Cr3W4 (space group R-3m, No. 166) by HSE06 => electronic density of states near the Fermi level (within about 0.2 eV) 0.386 states/eV per atom